DFT results

[r²SCAN + T-matrix and Boltzmann transport] rock-salt MgO, Hf incorporated on the Mg sublattice (Hf_Mg), defect charge +1, spin moment 1 μ_B, 1×10²⁰ defects per cm³, phonon-electron scattering not included (remark: this method missed its lab check on dopants that give free carriers; the defect's scattering is probably a little low; leaves out scattering by the defect's spin or reorientation): mode-averaged phonon-defect scattering rate at ν = 2 THz = 6.8 ns⁻¹, mode-averaged phonon-defect scattering rate at ν = 3 THz = 78 ns⁻¹, mode-averaged phonon-defect scattering rate at ν = 4 THz = 450 ns⁻¹, mode-averaged phonon-defect scattering rate at ν = 6 THz = 160 ns⁻¹, mode-averaged phonon-defect scattering rate at ν = 8 THz = 94 ns⁻¹, mode-averaged phonon-defect scattering rate at ν = 12 THz = 160 ns⁻¹
[r²SCAN + T-matrix and Boltzmann transport] hexagonal GaN, Sb incorporated on the Ga sublattice (Sb_Ga), defect charge +1, spin moment 1 μ_B, 1×10²⁰ defects per cm³, phonon-electron scattering not included (remark: this method missed its lab check on dopants that give free carriers; the defect's scattering is probably a little low; leaves out scattering by the defect's spin or reorientation): mode-averaged phonon-defect scattering rate at ν = 1 THz = 15 ns⁻¹, mode-averaged phonon-defect scattering rate at ν = 1.5 THz = 730 ns⁻¹, mode-averaged phonon-defect scattering rate at ν = 2 THz = 100 ns⁻¹, mode-averaged phonon-defect scattering rate at ν = 3 THz = 110 ns⁻¹, mode-averaged phonon-defect scattering rate at ν = 4 THz = 54 ns⁻¹, mode-averaged phonon-defect scattering rate at ν = 6 THz = 46 ns⁻¹
[r²SCAN + T-matrix and Boltzmann transport] zinc-blende GaAs, Mn in an interstitial position (Mn_i), charge state +2, 5 unpaired electrons, free-carrier scattering neglected, defect concentration 1 × 10²⁰ cm⁻³ (remark: this method missed its lab check on dopants that give free carriers; the defect's scattering is probably a little low; leaves out scattering by the defect's spin or reorientation): mode-averaged phonon-defect scattering rate at ν = 0.5 THz = 0.011 ns⁻¹, mode-averaged phonon-defect scattering rate at ν = 1 THz = 0.27 ns⁻¹, mode-averaged phonon-defect scattering rate at ν = 1.5 THz = 3.0 ns⁻¹, mode-averaged phonon-defect scattering rate at ν = 2 THz = 30 ns⁻¹, mode-averaged phonon-defect scattering rate at ν = 3 THz = 31 ns⁻¹, mode-averaged phonon-defect scattering rate at ν = 4 THz = 120 ns⁻¹
[PBEsol (partly with r²SCAN force constants) + T-matrix and Boltzmann transport] cubic BAs, W in an interstitial position (W_i), neutral charge state, defect density 1×10²⁰ cm⁻³ (remark: the same calculation in r2SCAN missed its lab check; from a small supercell, whose images affect the defect strongly; the force constants are rough): mode-averaged phonon-defect scattering rate at ν = 1.5 THz = 3.7 ns⁻¹, mode-averaged phonon-defect scattering rate at ν = 2 THz = 17 ns⁻¹, mode-averaged phonon-defect scattering rate at ν = 3 THz = 390 ns⁻¹, mode-averaged phonon-defect scattering rate at ν = 4 THz = 160 ns⁻¹, mode-averaged phonon-defect scattering rate at ν = 6 THz = 160 ns⁻¹, mode-averaged phonon-defect scattering rate at ν = 8 THz = 120 ns⁻¹
[HSE06 (partly with r²SCAN force constants) + T-matrix and Boltzmann transport] monoclinic Ga2O3, Bi incorporated on the Ga sublattice (Bi_Ga), neutral defects on octahedrally coordinated Ga sites at 1×10²⁰ cm⁻³ (remark: the same calculation in r2SCAN missed its lab check): mode-averaged phonon-defect scattering rate at ν = 1.5 THz = 180 ns⁻¹, mode-averaged phonon-defect scattering rate at ν = 2 THz = 85 ns⁻¹, mode-averaged phonon-defect scattering rate at ν = 3 THz = 140 ns⁻¹, mode-averaged phonon-defect scattering rate at ν = 4 THz = 82 ns⁻¹, mode-averaged phonon-defect scattering rate at ν = 6 THz = 84 ns⁻¹